formula; symmetry; case; functional; remark; result
wurtzite GaN; -; N_i-P_N pair, charge 0, spin 1/2, about Cs symmetry, nucleus: Ga with 3 N at 1.92 to 1.97 Å and 1 P at 2.18 Å, 2.18 Å from the atom with the most spin; PBEsol on HSE06 geometries; -; "⁶⁹Ga quadrupole coupling constant 16.7 MHz; Voronoi spin population of the atom 0.017 electrons"
alpha-Al2O3; R-3c; C on Al's site next to Si on Al's site, charge +1, spin 1/2, about C3 symmetry, nucleus: Al with 6 O at 1.82 to 2.17 Å, 3.0 Å from the atom with the most spin, mean of 3 alike; r2SCAN on HSE06 geometries; -; "²⁷Al quadrupolar coupling constant 4.88 MHz; Voronoi spin population of the atom 0.003 electrons"
Al substituting for Ni at the (111) twin boundary in MnP-type NiSi; -; substituting on the most open Ni site, one solute atom per 1.14 nm²; r2SCAN; not checked against measurements; impurity segregation energy with respect to a substitutional lattice site in bulk NiSi (negative if bound) -1.13 eV
InGaZnO4; P2/m; W on In's site next to interstitial O, with its cations ordered, on the In site with 6 O neighbours at a mean 2.19 Å, net spin 0 μB at charge +3 and 1 μB at charge +2, in a metastable form at charge +2; r2SCAN; "one charge is never the lowest (negative U); from an extrapolated curve; such barriers missed their lab check, and real ones can be far lower"; "Marcus barrier height for electron trapping at the defect with charge +3 0.05 eV; Marcus barrier for valence-band hole capture by the +2 charge state 0.09 eV"
Ru(dmbd)(CO)3 adsorbed on Al-terminated RuAl(100) precovered with 1.2 dmbd per nm²; -; 1.61 nm² cell, dmbd: 2,3-dimethylbutadiene; rev-vdW-DF2; -; "net QTAIM charge on the adsorbate -1.59 e; ΔΦ (after minus before adsorption) 0.47 eV; wavenumber of the stiffest harmonic adsorbate mode 3134 cm⁻¹"
a-InGaO (In:Ga = 1:1); -; "In atom (bonded to 6 O; 3.52 Å from the defect) at an O vacancy (charge +2; the missing O was bonded to 1 In and 2 Ga; nearest metals Ga at 2.1 Å, In at 2.3 Å, Ga at 2.4 Å, Ga at 3.0 Å and In at 3.5 Å)"; r2SCAN; "such values missed their lab check, which had only other elements; a learned potential made the glass"; "¹¹⁵In quadrupolar coupling constant C_Q 109 MHz; asymmetry parameter of the nuclear quadrupole interaction 0.27"
gaseous PdOBr; -; name: bromooxopalladium; G0W0@ωB97X-D3(BJ)//ωB97X-D3(BJ); not checked against measurements; "electron binding energy of occupied level 1, numbered downward from the highest with degenerate levels taken together 10.2 eV; electron binding energy of occupied level 2, numbered downward from the highest with degenerate levels taken together 10.3 eV; electron binding energy of occupied level 3, numbered downward from the highest with degenerate levels taken together 10.9 eV; electron binding energy of occupied level 4, numbered downward from the highest with degenerate levels taken together 11.3 eV; electron binding energy of occupied level 5, numbered downward from the highest with degenerate levels taken together 12.1 eV; electron binding energy of occupied level 6, numbered downward from the highest with degenerate levels taken together 12.1 eV"
one Sr atom on free-standing monolayer 1H-MoS2 with a 21.8° tilt boundary of pentagons and heptagons, with Mo-Mo bonds; -; -; r2SCAN+rVV10; this method missed its lab check; "−ΔE_ads at the most stable site, relative to the free atom 5.04 eV; transition-state energy relative to the isolated atom, for passage through the sheet 2.13 eV; formation energy at the most stable site, referenced to bulk Sr -3.06 eV; transition-state energy for passing through the sheet, relative to bulk Sr 4.11 eV; energy at the most stable site relative to an adatom on the pristine sheet -3.28 eV; energy of the penetration transition state referenced to the adatom on the pristine sheet 3.89 eV"
SiHCl2 adsorbed on Si-terminated PtSi(011) (axes b < a < c) precovered with 4.4 PF3 per nm²; -; surface cell area 1.58 nm²; optB88-vdW//rev-vdW-DF2; "the same calculation in rev-vdW-DF2 missed its lab check on clean surfaces; the surface itself rearranges; the layer rearranges into a higher form than its reference, and a lower one may exist; an adsorbed state may be short-lived; the layer has a lower arrangement that the search missed; the search may have missed a lower arrangement of the layer"; "E_form (ref. HCl(g), SiH4(g), H2(g)) -2.37 eV; change in E_ads with respect to the pristine surface (positive = less strongly bound) 0.35 eV"
the reaction Al(dmap)(CH3)* → Al(CH3)* + dmap* on Al-terminated NiAl(100); -; dmap: 1-dimethylamino-2-propoxide; RPBE//rev-vdW-DF2; this method puts whole depositions too far uphill; reaction energy with each species adsorbed separately -0.56 eV
orthorhombic TiSi; Pnma, No. 62; vanadium impurity atoms dissolved, rich limits from the elemental reference phases or the onset of spontaneous vacancy formation, neglecting secondary compound phases; PBEsol on r2SCAN geometries; the same calculation in r2SCAN missed its lab check; "activation energy for Ti-vacancy-mediated diffusion at equilibrium under Ti-rich conditions, referenced to the most stable site 6.78 eV; Q (V_Ti mechanism, equilibrium, Si-rich, from the most stable site) 5.07 eV"
V-doped 2H-WS2 (P63/mmc) with 3.12% of W sites substituted (5.7×10²⁰ cm⁻³); -; layered crystal in bulk form, neutral dopant superlattice, r2SCAN+rVV10 cell parameters of the undoped host, SOC excluded; HSE06 on r2SCAN+rVV10 geometries; this method missed its lab check; "optical effective mass along c of the undoped host in the rigid-band approximation at the same hole concentration 0.861 mₑ; m_opt,⊥c of the pristine host under rigid-band hole doping to the same carrier concentration 0.659 mₑ"